clean Ru(0001), reaction Ru(tmm)(CO)3 → C7H5O3Ru* + H* (by C-H scission; Ru(tmm)(CO)3 = tricarbonyl(trimethylenemethane)ruthenium) at a full inhibitor layer of phenol (bound by phenol → C6H5O* + ½ H2; 2.5 per nm²), 1.57 nm² supercell / optB88-vdW//r2SCAN+rVV10 (remark: not checked against measurements) / ΔE_TS (vs. separated reactants) 1.79 eV / activation energy E_a referenced to the adsorbed state 2.49 eV / inhibitor-induced shift in transition-state energy (inhibited minus uninhibited surface, each at its best site) 4.52 eV / reaction energy from the separated reactants to the adsorbed products 1.28 eV
OH-terminated amorphous SiO₂ (4.1 OH nm⁻²), reaction [C7H17NO2Si]H* + Ru(EtCp)2 → [C7H17NO2Si]Ru(EtCp)* + EtCpH (Ru(EtCp)2 = bis(ethylcyclopentadienyl)ruthenium) at a full inhibitor layer of (3-aminopropyl)triethoxysilane (bound by APTES + H* → SiC7H18NO2* + C2H6O; 1.4 per nm²), 10 Pa gas pressure, 1.45 nm² cell / transition-state theory on rev-vdW-DF2//r2SCAN+rVV10 (remark: not checked against measurements; an unconfirmed saddle; one patch of a glass that a learned potential made; the slab has a lower form; with estimated vibrations) / Arrhenius activation energy at 250 °C, relative to the adsorbed state 2.40 eV / log10 of the rate constant of the reverse reaction in s⁻¹ at 250 °C 10.3 / decadic logarithm of the reaction probability per incident molecule at 250 °C -23.9